Computed values

crystal  space group  theory  remark  energy of mixing from CuAlS2 and AgAlS2 in the I-42d structure [meV/atom]
CuAgAl2S4  I-4  rSCAN  doubtful: it includes the strain energy of another functional's geometry  14.52